First-principles data

compound	space group	experiment	functional	result
Mg4N12P6Te	P6_3mc	-	r2SCAN	calculated density 2.95 g/cm3; energy above the convex hull of competing phases 182 meV per atom; cohesive energy (E_coh) 4.56 eV atom⁻¹
AlMn2	I4/mmm	-	r2SCAN	calculated density 5.61 g/cm3; energy above the convex hull of competing phases 39 meV per atom; cohesive energy (E_coh) 3.54 eV atom⁻¹; D(EF) 0.76 per eV per atom
α-BLiO2	-	density 2.18 g/cm³	r2SCAN	calculated density 2.24 g/cm3; energy above the convex hull of competing phases 16 meV per atom; cohesive energy (E_coh) 5.91 eV atom⁻¹
B8Ta9	I-4m2	-	r2SCAN	calculated density 14.37 g/cm3; energy above the convex hull of competing phases 22 meV per atom; cohesive energy (E_coh) 7.95 eV atom⁻¹; D(EF) 0.20 per eV per atom
CaYInTe3	P3m1	-	r2SCAN	calculated density 5.07 g/cm3; cohesive energy (E_coh) 3.95 eV atom⁻¹
CsScTe2	R-3m	-	r²SCAN+rVV10	calculated density 5.07 g/cm3; energy above the convex hull of competing phases -34 meV per atom; cohesive energy (E_coh) 3.98 eV atom⁻¹
Cd2CuS4Sb2Se2Tl	I-4	-	r2SCAN	calculated density 5.36 g/cm3; energy above the convex hull of competing phases 23 meV per atom; cohesive energy (E_coh) 3.00 eV atom⁻¹
Si5Ta6	Ibam	-	r2SCAN	calculated density 11.97 g/cm3; energy above the convex hull of competing phases 91 meV per atom; cohesive energy (E_coh) 6.98 eV atom⁻¹; D(EF) 0.44 per eV per atom
O20SiTi9	Cmmm	-	r²SCANh	calculated density 4.29 g/cm3; energy above the convex hull of competing phases 49 meV per atom
BeGa2O4	I-42d	-	r2SCAN	calculated density 5.02 g/cm3; energy above the convex hull of competing phases 43 meV per atom; cohesive energy (E_coh) 5.28 eV atom⁻¹
Ba6LiS6ScTe4	P-3	-	r²SCAN+rVV10	calculated density 4.84 g/cm3; energy above the convex hull of competing phases 26 meV per atom; cohesive energy (E_coh) 4.64 eV atom⁻¹
Mg2BeS3	Imm2	-	r2SCAN	calculated density 2.16 g/cm3; energy above the convex hull of competing phases 77 meV per atom; cohesive energy (E_coh) 4.13 eV atom⁻¹
K3O3Tm	C2/m	-	HSE06	calculated density 3.71 g/cm3; energy above the convex hull of competing phases 73 meV per atom
N4Ti4V	I4/m	-	r2SCAN	calculated density 5.35 g/cm3; cohesive energy (E_coh) 6.45 eV atom⁻¹; D(EF) 0.351 per eV per atom
In2La3NaSe8	Cmc2_1	-	r2SCAN	calculated density 5.74 g/cm3; cohesive energy (E_coh) 4.35 eV atom⁻¹
Li2Si2O5	Ccc2	density 2.454 g/cm³ (orthorhombic)	r2SCAN	calculated density 2.46 g/cm3; energy above the convex hull of competing phases -2 meV per atom; cohesive energy (E_coh) 5.80 eV atom⁻¹